Calculated properties

According to r²SCAN+rVV10, FeOF in Pmmn has a net moment of 0.00 μB/atom.

According to DFT-r2SCAN, CeIrGa in P4/nmm, #129 has a net moment of 0.42 μB/atom.

According to DFT-r2SCAN, PtBe2 in I4/mmm, #139 has a net moment of 0.00 μB/atom.

At the DFT-r2SCAN level, ordered CuGa0.5Al0.5Se2 in I-42m, #121 shows a net moment of 0.00 μB/atom.

According to r²SCAN+rVV10, rubidium fluoride in I41md, #109 has a net moment of 0.00 μB/atom.

At the DFT-PBE level, FeZrCl6 in P-31c, #163 shows a net moment of 0.00 μB/atom.

According to DFT-PBE, Ho9Tl7 in I-42m, #121 (remark: 4f moments left out) has a net moment of 0.00 μB/atom.

According to DFT-PBE, Ta10V2O7 in Cmmm has a net moment of 0.00 μB/atom.

According to DFT-r2SCAN, LaPd2Sb2 in P4/nmm, #129 has a net moment of 0.00 μB/atom.

At the DFT-r2SCAN level, Ni3Ge2P in Cmcm, #63 shows a net moment of 0.00 μB/atom.

According to DFT-r2SCAN, ZnBe5N4 in P-3m1, #164 has a net moment of 0.00 μB/atom.

According to DFT-r2SCAN, Li5Sr8In3 in Pm-3m, #221 has a net moment of 0.00 μB/atom.

At the DFT-r2SCAN level, Li2YbO2 in P-3m1, #164 shows a net moment of 0.00 μB/atom.

According to HSEsol, Li2MgAs2 in P-421m, #113 has a net moment of 0.00 μB/atom.

At the r²SCAN+U level, chromium(II,III) fluoride in C2/m, #12 shows a net moment of 1.00 μB/atom.

According to r²SCAN+U, K4GeV7O20 in Pc, #7 (remark: the magnetic order is undecided) has a net moment of 0.06 μB/atom.

At the r²SCAN+rVV10 level, ordered Cd0.5Zn0.5S in P-4m2, #115 shows a net moment of 0.00 μB/atom.

At the DFT-r2SCAN level, ScMgAl in P-62m, #189 shows a net moment of 0.00 μB/atom.

At the r²SCAN+rVV10 level, LiTaOCl4 in C2/c, #15 shows a net moment of 0.00 μB/atom.

According to r²SCAN+U, Cs3CoF6 in C2/m (remark: the magnetic order is undecided) has a net moment of 0.40 μB/atom.

According to DFT-PBE, Zr4Ir7Sn6 in Im-3m, #229 has a net moment of 0.00 μB/atom.

According to DFT-r2SCAN, ordered KW1.5Mo1.5Se3 in P321, #150 has a net moment of 0.00 μB/atom.

According to r²SCAN+rVV10, LiCuO2 in Fd-3m has a net moment of 0.50 μB/atom.

At the DFT-r2SCAN level, Tl3U4O12 in Im-3m, #229 shows a net moment of 0.00 μB/atom.

According to r²SCAN+U, Mn2VOF5 in Pmn21, #31 (remark: the magnetic order is undecided) has a net moment of 0.22 μB/atom.

At the r²SCAN+rVV10 level, Cs2Sn4Se9 in C2, #5 shows a net moment of 0.00 μB/atom.

At the DFT-r2SCAN level, AgNbSe2 in P63mc shows a net moment of 0.00 μB/atom.

At the DFT-PBE level, Sc4NiTe2 in I4/mcm, #140 shows a net moment of 0.05 μB/atom.

At the DFT-r2SCAN level, Na3TlSiO4 in P-1, #2 shows a net moment of 0.00 μB/atom.

At the DFT-PBE level, BaSc2Ac2O7 in I4/mmm, #139 shows a net moment of 0.00 μB/atom.

At the DFT-r2SCAN level, LiYF4 in I41/a shows a net moment of 0.00 μB/atom.

According to DFT-r2SCAN, Na6Ga5As5O3 in R3m has a net moment of 0.00 μB/atom.